## amorphous SiO2 with 4.1 OH per nm², band of the N-C stretch of CH3 bonded to N (mixed with the N-C stretch of CH2 bonded to C and N; the higher in wavenumber of 2 such; one mode per cell) at the reacting site before the step (O)2Hf(NEtMe)2* + H2O → (O)2Hf(NEtMe)(OH)* + HNEtMe (earlier: Hf(NEtMe)4 binds at O-H and loses NEtMe as HNEtMe, then the grafted group loses NEtMe as HNEtMe to another O-H), 1.5 nm² cell
rev-vdW-DF2 results
remark: such values missed their lab check in r2SCAN+rVV10; one small patch, and a learned potential made the glass
harmonic wavenumber: 1129 cm-1